First-principles data

| compound | symmetry | case | functional | result |
|---|---|---|---|---|
| trigonal K2NaCl3 | No. 164 | Cd at the Na position (Cd(Na)), 1 in 4 | PBE | lattice constant a 4.378 Å; lattice constant c 10.72 Å; mean distance from the doped site to its 6 nearest neighbours 3.053 Å; change in volume per atom 1.905 % |
| corundum-type Ti2O3 | R-3c | (0001) surface, 6.9 Å film | r2SCAN | surface energy 1.84 J/m² |